First-principles data

We ran PBEsol on Sn at the Σ11 (113)[1-10] symmetric tilt grain boundary in fcc Rh (one solute atom per 0.84 nm²) (remark: the same calculation in r2SCAN missed its lab check) and found that its segregation energy from a substitutional site in bulk Rh (negative if bound) (most stable site) is -0.32 eV.